DFT results

## Ni2TaAl (space group Fm-3m, cubic), geometry optimized at the r²SCAN level
PBEsol + Boltzmann transport with a constant mean free path results
remark: not checked against measurements; the lattice has imaginary phonons at 295 K in one or more functionals
[ρ(B) − ρ(0)]/ρ(0) (orbital, B ⊥ J, mean of three axes, Bλ = 100 T nm): 0.61 %
[ρ(B) − ρ(0)]/ρ(0) (orbital, B ⊥ J, mean of three axes, Bλ = 1000 T nm): 35 %
orbital LMR at B × MFP = 100 T nm (mean of three axes): 0.25 %
orbital LMR at B × MFP = 1000 T nm (mean of three axes): 5.0 %

## F-covered monoclinic HfO2(-111), 18.3 F atoms/nm², reaction Hf* + F* + HCl(g) → HfCl* + HF(g) at a top Hf atom (originally bonded to already come out onto the surface, 6.3 Å from its site, and has 6 F), reconstructed surface, 1.31 nm² cell
HSE06-D3(BJ)//r2SCAN+rVV10 results
remark: not checked against measurements; the surface has many rebuilt forms, and lower ones may exist; the surface is metastable, as it has a lower form
reaction energy of ligand uptake: 0.13 eV

## diamond cubic silicon (space group Fd-3m, cubic), Hf(i), total magnetic moment 3 μB for q = +1 and 2 μB for q = 0
HSE results
remark: the spin is unsure
ε(+/0) − Ev: 0.88 eV
Ec − ε(+/0): 0.26 eV
measured: Si (Fd-3m): defect level below the conduction band 0.4 eV (single crystal, for Hf, donor, interstitial, DLTS)

## β-Ga2O3 (space group C2/m), interstitial Ga, charge +2, spin 1/2, about Cs symmetry, nucleus: O with 3 Ga at 1.80 to 1.92 Å, 5.07 Å from the atom with the most spin, mean of 2 alike
r2SCAN on HSE06 geometries results
remark: this charge is never the stable one
¹⁷O CQ: 6.59 MHz
Voronoi atomic spin population ρ: 0.003 electrons

## amorphous-phase InGaZnO4, Zn atom (neighbours O at 1.93, 1.95, 1.98 and 2.03 Å; H at 1.80 Å; nearest metal Ga at 2.74 Å; 1.8 Å from the defect) at interstitial H (charge 0; as H on metal; nearest metals Zn at 1.8 Å, Ga at 2.5 Å, Ga at 2.6 Å, Ga at 2.8 Å and Zn at 2.9 Å)
LAK on r2SCAN geometries results
remark: a learned potential made the glass; the structure isn't a minimum in HSE06; this form is never the stable one in HSE06
s-orbital spin population in the atom's PAW sphere: -0.011 electrons
atomic p spin population (PAW sphere): -0.001 electrons
local d spin magnetization in the PAW sphere: 0.073 electrons

## dissociative ionization of gaseous YCl2(NCO) by electron impact to give YCl2 + NCO⁺ + 2 e⁻
PBE0-D3(BJ)//ωB97X-D3(BJ) results
remark: not checked against measurements
reaction threshold energy from thermochemistry at 0 K: 16.96 eV

## gaseous WOCl4(NHMe2)⁺, doublet, in loosely held pieces, cation of: tetrachloro(dimethylamine)oxotungsten
ωB97X-D3(BJ) results
r(W-O): 1.656 angstrom
shortest tungsten–chlorine distance: 2.236 angstrom
r(W-N): 4.574 angstrom

## atomic Cl adsorbed on α-quartz SiO2(0001) with 9.7 geminal silanols per nm², at an adsorbate coverage of 0.70 per square nanometre
r2SCAN+rVV10 results
remark: this method missed its lab check
E_ads (negative for stable adsorption): -0.42 eV
E(adsorbate/surface) − E(surface) − ½E(Cl2): 0.89 eV

## Ir(111), with a quarter layer of O in fcc hollows (2×2), surface Ir atom (bonded to 9 Ir, and to N of the adsorbate; 1.1 Å below the adsorbate-free surface's top heavy atom) beside reacted N2O (split into N2 (on Ir) and O (on Ir)), coverage 0.98 per nm²
r2SCAN+rVV10 results
remark: other products may be lower
minimum Ir–Ir bond length: 2.71 angstrom
d_max(Ir–Ir): 2.78 angstrom
r(Ir_surf–N_ads): 1.94 angstrom

## coherent periodic TiO2/HfO2 multilayer in the anatase structure with (001)-oriented layers, 3 and 1 cation planes in turn, stress-free, space group C2, the ideal anatase cell's axes a ≤ b
PBEsol on r2SCAN+rVV10 geometries results
remark: not checked against measurements; its symmetry isn't settled
average a-axis dynamical effective charge of titanium: 6.46 e
mean Born charge of titanium in the b direction: 6.46 e
mean Born effective charge Z*cc of Ti: 5.28 e
average a-axis dynamical effective charge of hafnium: 5.10 e
mean Born charge of hafnium in the b direction: 5.10 e
mean Born effective charge Z*cc of Hf: 5.89 e

## clean Si(001)-2×1 with −3.0% in-plane biaxial strain, reaction P (adatom) + Si (top layer) → P (top layer) + Si (adatom) (an adatom's exchange into the top layer), surface cell area 2.22 nm²
RPBE//r2SCAN+rVV10 results
remark: not checked against measurements
activation energy Ea: 0.96 eV
reverse barrier height Eb,rev: 0.68 eV

## clean (001) surface of silicon with 2×1 periodicity, reaction SiH3CH3(g) → SiH2CH3* + H* (dissociative adsorption) at neighbouring atoms of two dimers in one row (bare Ge and bare Ge), surface cell area 2.36 nm²
HSE06-D3(BJ)//r2SCAN+rVV10 results
remark: r2SCAN+rVV10 missed its lab check on barriers; a state with two lone dangling bonds may have a lower, spin-polarized form
Ea (relative to the adsorbed state): 0.67 eV
ΔETS with reactants at infinite separation as reference: 0.06 eV
reverse barrier height Eb,rev: 1.75 eV
Ea,overall (largest energy increase from any state to a later one): 0.67 eV